DFT results

formula & symmetry & system & functional & remark & result \\
\hline
gallium(III) arsenide (GaAs) & - & selenium–hydrogen defect pair (Se$_\text{As}$–H$_\text{i}$), in its lowest form at each charge & DFT-HSE06 & - & formation energy change ΔE$_{form}$ of the defect in charge state 0 for a -1.5% hydrostatic change in cell volume 48 meV; formation energy change ΔE$_{form}$ of the defect in charge state 0 for a +1.5% hydrostatic change in cell volume -49 meV; formation energy relative to the unstrained crystal at -2% biaxial strain in the (001) plane, most stable orientation, defect charge 0 72 meV; formation energy relative to the unstrained crystal at +2% biaxial strain in the (001) plane, most stable orientation, defect charge 0 -77 meV; formation energy at -1% strain under [110] uniaxial stress relative to the unstrained crystal, charge state 0, energetically most favourable orientation 11 meV; formation energy at +1% strain under [110] uniaxial stress relative to the unstrained crystal, charge state 0, energetically most favourable orientation -27 meV \\
gaseous Re(CH3CH(CH3)O)F5 & - & - & ωB97M-V//ωB97X-D3(BJ) & - & ground-state multiplicity 2 \\
initially bare Ge(100), with buckled dimers (p(2×2)), after adsorbing 3.1 I per nm² & - & removal of one surface atom as GeI2(g), 1.28 nm² cell & r2SCAN+rVV10 & not checked against measurements; an upper bound & E$_{removal}$ (easiest site found, any ligands from the surface) 3.92 eV \\
the reaction AlH3(N(CH3)3)* → AlH2(N(CH3)3)* + H* on Al/Ir-terminated IrAl(110) precovered with 6.8 Cl per nm² & - & 1.02 nm² cell & harmonic transition-state theory on optB88-vdW//rev-vdW-DF2 & the same calculation in rev-vdW-DF2 missed its lab check on clean surfaces' barriers; it may split as it lands; the saddle has no imaginary mode on a rigid slab; may be too fast, as any rise to the separated fragments isn't counted & log10 of the forward rate coefficient in s⁻¹ at 200 °C 11.6; log10 of the forward rate coefficient in s⁻¹ at 300 °C 11.8; log10 of the forward rate coefficient in s⁻¹ at 400 °C 11.9 \\
pristine Si$_{0.5}$Ge$_{0.5}$(100) with buckled dimers in a p(2×2) arrangement & - & Cl atom (bonded to Mo) of intact adsorbed MoO2Cl2, coverage 0.82 per nm² & r2SCAN+rVV10 & one random arrangement of the alloy; at best metastable, as a reacted form is lower & Cl–Mo bond length 2.29 Å; height along the surface normal, measured from the adsorbate-free slab's topmost heavy atom 3.6 Å \\
amorphous In-Ga-Zn oxide (In:Ga:Zn = 1:4:1) & - & O atom (bonded to 2 Ga and 1 Zn; 1.63 Å from the defect) at an O vacancy holding two H (charge +2; as one H on metal and a hydroxyl; the missing O was bonded to 3 Ga and 1 Zn; nearest metals Ga at 1.8 Å, Ga at 2.0 Å, Ga at 2.4 Å, Zn at 2.7 Å and Ga at 3.5 Å) & LAK on r2SCAN geometries & such values missed their lab check; a learned potential made the glass & nuclear quadrupole coupling constant C_Q of ¹⁷O 4.01 MHz \\
a 2-atom Ta cluster on bare β-Si3N4(0001) & - & lowest form found, unreacted with the surface & r2SCAN+rVV10 & this method missed its lab check; the intact adatom is only metastable; the surface is metastable, as it has a lower form; the flat form isn't level & −E$_{form}$ per atom of the adsorbed cluster, relative to isolated adatoms (positive = stable) -0.70 eV; energy required to detach a single atom from the cluster onto the bare surface as an isolated adatom -1.40 eV \\
ruthenium aluminide (RuAl) & Pm$\bar{3}$m, no. 221 & randomly placed Sn atoms on Al sites, 25.0 per 100 lattice sites, or 50% of the Al sites & DFT-PBEsol & - & d$_{min}$(Al–Al) 2.94 Å; shortest Al–Sn distance 2.99 Å; shortest Al–Ru distance 2.54 Å; d$_{min}$(Sn–Sn) 3.04 Å; shortest Sn–Ru distance 2.62 Å; d$_{min}$(Ru–Ru) 2.93 Å \\
amorphous In-Ga-Zn-O (In:Ga:Zn = 2:1:2) & - & O atom (of a hydroxyl; neighbours Zn at 1.94 Å (which has 4 O), In at 2.06 Å (5 O); H at 0.987 Å; 0.99 Å from the defect) at interstitial H (charge +1; as a hydroxyl; nearest metals Zn at 2.5 Å, In at 2.7 Å, Zn at 2.7 Å, In at 2.8 Å and In at 3.5 Å), 1 eV broadening, energy scale calibrated to ZnO's measured peak & r2SCAN with a full core hole & such values missed their lab check; a learned potential made the glass; includes a lasting rearrangement of the glass & onset energy of the oxygen K-edge NEXAFS spectrum at the 0.25 Mb level 533.25 eV; O K-edge XAS centroid (528–548 eV) 539.41 eV; O K-edge absorption peak energy (single peak) 539.0 eV \\
GaAlSb$_{2}$ & P$\bar{4}$m2, no. 115 & bromine-for-antimony substitution, an ordered alloy & DFT-HSE06 & - & d$_{NN}$(Br–Al) at q = +2 2.61 Å; distance of the Br atom from the lattice site, charge +2 0.23 Å; d$_{NN}$(Br–Al) at q = +1 2.58 Å; distance of the Br atom from the lattice site, charge +1 0.53 Å; d$_{NN}$(Br–Al) at q = 0 2.50 Å; distance of the Br atom from the lattice site, charge 0 1.09 Å \\
reduced-density amorphous InGaZnO$_{4}$ (ρ = 5.53 g cm⁻³) & - & In atom (neighbours O at 2.09, 2.10, 2.10, 2.20 and 2.24 Å; nearest metal In at 3.12 Å; 5.58 Å from the defect) at an O vacancy with one H 2.6 Å away (charge 0; as H on metal; the missing O was bonded to 1 Ga and 3 Zn; the metals nearest to the vacant site are Ga at 2.0 Å, Zn at 2.3 Å, Zn at 2.6 Å, Zn at 2.8 Å and Zn at 3.3 Å) & HSE06 on r2SCAN geometries & not checked against measurements; a learned potential made the glass; the structure isn't a minimum in HSE06; it may ionize in a larger cell; this method's Ga and In couplings were 30 to 70% too small in two measured radicals; the isotropic part lacks core polarization; this form is never the stable one in HSE06 & a$_{iso}$(¹¹⁵In) 90.0 MHz; A$_{min}$(¹¹⁵In) (hyperfine principal value of smallest magnitude) 89.0 MHz; A$_{mid}$(¹¹⁵In) (hyperfine principal value of intermediate magnitude) 89.0 MHz; ¹¹⁵In hyperfine interaction along the principal axis of strongest coupling 92.0 MHz \\
CH3N(CH3)CH2CHCH2 adsorbed on Al-terminated Ni2Al3(10-11) & - & - & RPBE//rev-vdW-DF2 & the same calculation in rev-vdW-DF2 missed its lab check & surface binding energy of the adsorbate, E$_{b}$ (negative if bound) -1.37 eV; energy of formation from CH$_{4}$(g), NH$_{3}$(g) and H$_{2}$(g) 4.80 eV \\
diffusion of the pair of substitutional S and a vacancy on Cu sites along the coincidence interface of Al-terminated θ-CuAl2(001) with TiN(001) & - & matched at 1:4 surface cells, rotated by 0°, TiN strained by 0.3% and 0.3% & RPBE & the same calculation in r2SCAN missed its lab check; an idealized interface; the defect's lowest form includes an antisite, and might come apart & energy change on moving the defect from bulk CuAl$_{2}$ to the boundary (negative if energetically favourable) -0.20 eV \\
third intermediate in the aqueous cleavage of the Si-N bond of Si(OH)-NH at a corner of the cage Si4(NH)6, whose other corners bear H (a cluster model of silicon nitride) by H3PO4 & - & 3 further explicit waters, etchant at 1 mol/L, associative path; at this point: adduct & ωB97M-V/SMD//B3LYP-D4 & - & Wiberg bond order (WBO) of the silicon–nitrogen bond to the leaving group 0.77; charge of the central Si in Knizia's intrinsic atomic orbital scheme 1.78 e; IAO partial charge of the leaving nitrogen atom -1.19 e \\
HfZrO4 & Pc & F on O's site next to N on O's site, polar orthorhombic phase, Hf and Zr in alternate (001) planes, charge -1, spin 1/2, on the O site with 1 Hf and 2 Zr at a mean 2.11 Å and the O site with 2 Hf and 2 Zr at a mean 2.19 Å, about C1 symmetry, nucleus: O with 2 Zr at 2.01 to 2.20 Å and 1 Hf at 2.08 Å, 2.2 Å from the atom with the most spin & PBEsol on HSE06 geometries & - & isotropic ¹⁷O hyperfine constant A$_{iso}$ -3.70 MHz; anisotropic part b of the ¹⁷O hyperfine interaction (A∥ = a$_{iso}$ + 2b) -2.99 MHz; ¹⁷O quadrupolar coupling constant C$_{Q}$ 1.47 MHz; Voronoi atomic spin population ρ 0.050 electrons \\
a 3-atom Pd cluster on Si(111), with one CH3 on each top Si atom & - & lowest form found, unreacted with the surface & DFT-PBEsol & the same calculation in r2SCAN+rVV10 missed its lab check; may include a change of the surface itself; an atom lies within the surface; includes the cost of raising sunken adatoms to the surface; includes a change of depth between the clusters; rests on an intact structure that is metastable against reacting with the surface & energy required to detach a single atom from the cluster onto the bare surface as an isolated adatom -5.35 eV \\
non-polar orthorhombic HfO$_{2}$ (space group Pbcn) co-doped with 6.25 cat.% Sr and 6.25 cat.% W & - & stress-free, one quasi-random Hf28Sr2W2O64 cell & DFT-r2SCAN & not checked against measurements & shortest lattice parameter of the pseudocubic cell 4.943 Å; intermediate pseudo-cubic cell parameter 5.227 Å; longest pseudocubic lattice parameter 5.738 Å \\
reactant complex of the gas-phase protolysis SnCl$_{2}$ + HN(CH$_{3}$)$_{2}$ → Sn(N(CH$_{3}$)$_{2}$)Cl + HCl & - & singlet & PBE0-D3(BJ)//ωB97X-D3(BJ) & not checked against measurements & ΔH(298 K) relative to separated reactants -111.2 kJ mol⁻¹ \\
atomic hydrogen on the Si-terminated (011) surface of IrSi (lattice axes b < a < c), precovered with 10.2 H atoms per nm² & - & 1.57 nm² cell & r2SCAN+rVV10//rev-vdW-DF2 & the same calculation in rev-vdW-DF2 missed its lab check on clean surfaces & energy of formation from H$_{2}$(g) -0.32 eV; change in adsorption energy relative to the clean surface (positive = weaker binding) 0.21 eV \\
amorphous-phase As$_{2}$Se$_{3}$ & - & one NH3 molecule, at one cell's bottleneck, centred 2.09 Å from the nearest atom of the undisturbed glass, closest contact N to As 2.48 Å, at the transition state & r2SCAN+rVV10 & a learned potential made the glass; a lower path may be missing & harmonic vibrational frequency of the guest's 7th highest mode with the glass atoms frozen 500 cm-1; harmonic vibrational frequency of the guest's 8th highest mode with the glass atoms frozen 470 cm-1; harmonic vibrational frequency of the guest's 9th highest mode with the glass atoms frozen 270 cm-1; harmonic vibrational frequency of the guest's 10th highest mode with the glass atoms frozen 210 cm-1; harmonic vibrational frequency of the guest's 11th highest mode with the glass atoms frozen 180 cm-1 \\
freestanding ($\bar{1}$11)-oriented monoclinic Hf$_{0.5}$Zr$_{0.5}$O$_{2}$ (P21/c) thin film with a thickness of 6 cation layers & - & Hf and Zr in alternate planes, with 2 H2O taken up on each face, doped with 1 La for Hf and 1 interstitial H per 44 Å² cell, dopants in the outermost cation layer at the face with the higher vacuum level before doping & LDA on r2SCAN+rVV10 geometries & the same calculation in r2SCAN+rVV10 missed its lab check & relative energy of La at this site vs. the film center (negative if more stable here) -1.351 eV per La \\
cubic diamond (carbon) & - & silicon–vacancy pair (Si$_\text{C}$–Vac$_\text{C}$), charge +1, spin 1/2, about C2h symmetry, nucleus: C with 4 C at 1.54 to 1.56 Å, 1.54 Å from the atom with the most spin, mean of 2 alike & DD-PBE0 on HSE06 geometries & - & ¹³C Fermi contact term a -6.36 MHz; b(¹³C) (where A∥ = a + 2b) 0.88 MHz; Voronoi atomic spin population ρ 0.001 electrons \\
bare W(110) & - & C atom (in C6H18N3Ti; bonded to 3 H and N; one of 6 alike) of the adsorbed product of the step Ti(NMe2)4 → Ti(NMe2)3* + NMe2*, coverage 0.88 per nm² & r2SCAN ΔSCF on r2SCAN+rVV10 geometries & not checked against measurements; the product may have lower forms & core-level C 1s binding-energy shift (relative to C bonded to 3 H and N in gaseous Ti(NMe2)4, a mean over 8 such atoms, after adding the adsorbate-free surface's work function) -0.64 eV; initial-state part of the C 1s shift (relative to C bonded to 3 H and N in gaseous Ti(NMe2)4, a mean over 8 such atoms, after adding the adsorbate-free surface's work function) 1.55 eV; final-state (screening) part of the C 1s shift (relative to C bonded to 3 H and N in gaseous Ti(NMe2)4, a mean over 8 such atoms, after adding the adsorbate-free surface's work function) -2.19 eV \\
amorphous-phase Na$_{2}$Si$_{2}$O$_{5}$ & - & reaction Na-O + NH3 → Na-NH2 + H-O of one molecule with one Na-O bond, lowest found in a search over such bonds & rev-vdW-DF2 on r2SCAN+rVV10 geometries & barely checked against measurements; a learned potential made the glass; probably about 0.2 eV too low, to judge by coupled cluster on molecules; the search is unsure in glasses with a metal; includes a lasting rearrangement of the glass & transition state energy E$_{TS}$ (referenced to the free gas and pristine glass) 0.57 eV \\
reaction Ir(EtCp)(chd)* → Ir(EtCp)* + chd* on Ir(211) precovered with 7.7 NH per nm² & - & 1.82 nm² cell, chd: 1,3-cyclohexadiene & harmonic transition-state theory on rev-vdW-DF2 & this method missed its lab check on clean surfaces' barriers; an adsorbate's ring lies on the surface, and has nearly left its metal; the barrier may be too high, as the path starts above the reactants' lowest state; may be too fast, as any rise to the separated fragments isn't counted & log10 of the forward rate coefficient in s⁻¹ at 200 °C 1.2; log10 of the forward rate coefficient in s⁻¹ at 300 °C 3.3; log10 of the forward rate coefficient in s⁻¹ at 400 °C 4.7 \\
substitutional bismuth on an titanium site in a-TiN & - & mean over sites & RPBE on r2SCAN geometries & not checked against measurements; a learned potential made the glass; some hops differ from the host atom's; only 1 site gave a value; sites were chosen for an easy hop of the host's atom & impurity–vacancy binding energy with a neighboring V_Ti (positive values mean attraction) 0.90 eV; activation energy offset from titanium self-diffusion by vacancy hopping (migration energy difference minus vacancy binding energy) -1.57 eV \\
elementary step chd* → cyclo[CH$_{2}$CHCHCHCHCH]* + H* on Rh(111) with coadsorbed Cl at 6.0 per nm² & - & 1.01 nm² cell, chd: 1,3-cyclohexadiene & RPBE//rev-vdW-DF2 & the layer rearranges into a higher form than its reference, and a lower one may exist; the clean surface's value is doubtful & change in transition-state energy from the clean surface, with both energies relative to the gas 1.70 eV \\
isolated W adatom on Cu(111) with 25% Si in the top layer & - & - & transition-state theory on PBEsol with r2SCAN+rVV10's prefactor & not checked against measurements; functionals disagree on its spin; the added element's arrangement is assumed & adatom hop rate per path along the easy diffusion direction at 25 °C 3.8e-07 s⁻¹; adatom hop rate per path along the easy diffusion direction at 100 °C 0.0027 s⁻¹; adatom hop rate per path along the easy diffusion direction at 250 °C 69 s⁻¹; adatom hop rate per path along the easy diffusion direction at 400 °C 19000 s⁻¹ \\
a-InGaO (In:Ga = 1:5) & - & O atom (bonded to 3 Ga; 3.63 Å from the defect) at interstitial H (charge -1; as a hydroxyl; nearest metals Ga at 2.5 Å, Ga at 2.5 Å, Ga at 2.6 Å, Ga at 2.6 Å and Ga at 3.0 Å) & LAK on r2SCAN geometries & such values missed their lab check; a learned potential made the glass; metals trap two of the electrons, and in HSE06 such forms are almost never as stable as charge +1 & nuclear quadrupole coupling constant C_Q of ¹⁷O 4.95 MHz \\
a-InGaO (In:Ga = 2:1) & - & O atom (of those within 4 Å) whose 1s level changes most at an O vacancy (charge +2) & r2SCAN with half a core hole & such values missed their lab check; a learned potential made the glass; some sites aren't minima in HSE06; some sites include a lasting rearrangement of the glass & onset energy E$_{onset}$ of the O K absorption edge at 0.25 Mb (average of the 5 sites with a first coordination shell of 3 In, 1 eV broadening, calibrated against the measured ZnO peak) 531.10 eV; ⟨E$_{onset}$⟩ of O K-edge XAS over the 6 sites bound to 3 In and 1 Ga (σ = 0.25 Mb, 1 eV smearing, energy scale set by the measured ZnO peak) 531.48 eV; ⟨E$_{onset}$⟩ of O K-edge XAS over the 4 sites bound to 1 In and 2 Ga (σ = 0.25 Mb, 1 eV smearing, energy scale set by the measured ZnO peak) 532.42 eV; normalized first moment of the O K-edge absorption spectrum over 528–548 eV (1 eV broadening, calibrated to the measured ZnO peak, 35-site average) 538.67 eV; normalized first moment of the O K-edge XAS over 528–548 eV (1 eV broadening, energy axis aligned to the experimental ZnO peak, lowest of 35 sites) 537.95 eV; spectral centre of mass of the O K-edge absorption (528 to 548 eV, 1 eV smearing, calibrated using the measured peak of ZnO, maximum among 35 sites) 539.35 eV \\
Ta on free-standing 1L h-BN with a V_B under +4% biaxial strain (tensile) & - & where it lands, in a periodic sheet of 71 atoms & HSE06+rVV10 on r2SCAN+rVV10 geometries & - & HOMO energy relative to the vacuum level on the atom's side -3.65 eV; E$_{LUMO}$ − E$_{vac}$ (atom side) -2.02 eV \\
boron nitride (BN) & F$\bar{4}$3m, no. 216 & carbon–hydrogen defect pair (C$_\text{N}$–H$_\text{i}$), charge -1, spin 1/2, about Cs symmetry, nucleus: B with 1 C at 1.56 Å and 3 N at 1.58 to 1.59 Å, 2.16 Å from the atom with the most spin & DFT-HSE06 & this charge is never the stable one; in a test radical the isotropic part was over 25% off the all-electron value & ¹¹B isotropic HFCC 26.6 MHz; b(¹¹B) (A∥ = a + 2b) 1.86 MHz \\